Computed values

- SiO2 on Si3N4, added Se atom (bonded to 2 Si at 2.19 to 2.23 Å with an angle of 98°; 5.6 Å into the amorphous Si3N4 from the interface) at an N dangling bond (backed by two Si) with Se in place of the N (charge 0; 5.6 Å into the amorphous Si3N4 from the interface) in a stack: HSE06 ΔSCF (remark: atoms' shifts narrowly missed their lab check; one small model of the interface) Se 3d binding-energy shift from gaseous H$_2$Se, with the solid referenced to the VBM of amorphous Si$_3$N$_4$ and the gas to the vacuum level -9.51 eV